{"formula": "ML ZrS2/Tl (0001)", "xc": "r²SCAN+rVV10", "ideal work of separation (unrelaxed) [J/m²]": 0.631, "interlayer distance [Å]": 2.85, "WF of the contact [eV]": 3.66, "ΔE_vac on adding the sheet [eV]": 1.57}
{"formula": "hexagonal Ni3N (11-21) on tetragonal CuBSe2 (101)", "xc": "r²SCAN+rVV10", "remark": "this method failed a lab check: work of separation", "interfacial work of separation [J/m²]": 1.78}
{"formula": "hexagonal ZnO (11-20)/pyroxene-type BiGaO3 (001) interface", "xc": "r²SCAN+rVV10 with HSE06 band edges", "barrier height for holes going from the film to the substrate [eV]": -0.404, "barrier height for electrons going from the substrate to the film [eV]": -0.823}
{"formula": "R-3m NaYS2(0001) on Cmcm Ta3N5(001)", "xc": "r²SCAN+rVV10 with HSE06 band edges", "barrier height for holes going from the film to the substrate [eV]": -0.809, "barrier height for electrons going from the substrate to the film [eV]": 0.137}
{"formula": "orthorhombic Ca2Ge (100)/cubic Si (111) interface", "xc": "r²SCAN+rVV10 with HSE06 band edges", "barrier height for holes going from the film to the substrate [eV]": 0.545, "barrier height for electrons going from the substrate to the film [eV]": 0.124}
{"formula": "Cmcm LaRh(010) on P63/mmc MoTe2(0001)", "xc": "r²SCAN+rVV10", "remark": "this method failed a lab check: work of separation", "interfacial work of separation [J/m²]": 0.775}
{"formula": "P-62m SrP(10-10) on I41/amd Mg2NF(101)", "xc": "r²SCAN+rVV10", "interfacial work of separation [J/m²]": 1.24, "shortest interfacial contact distance [Å]": 2.33, "interface dipole Δ [eV]": 0.230}
{"formula": "tetragonal TiAl (101) on cubic RbCl (110), coincidence cell 4", "xc": "r²SCAN+rVV10", "shortest interfacial contact distance [Å]": 2.54, "interface dipole Δ [eV]": 2.48}